Simulation summary

- monoclinic HfO2 (P21/c), Lu on Hf's site next to Ti on Hf's site, charge 0, spin 1/2, about C1 symmetry, nucleus: Lu with 7 O at 2.14 to 2.33 Å, part of the defect, 3.91 Å from the atom with the most spin: HSE06 (remark: the isotropic part lacks core polarization) Fermi contact hyperfine coupling of ¹⁷⁵Lu -3.69 MHz, anisotropic ¹⁷⁵Lu hyperfine constant b (A∥ = a + 2b) 0.17 MHz